ordered Sr₀.₅Ca₀.₅Au [P4/mmm] by r2SCAN => ε_2 at 3 eV excluding the intraband (Drude) term 9.7, ε_2 at 5 eV excluding the intraband (Drude) term 5.1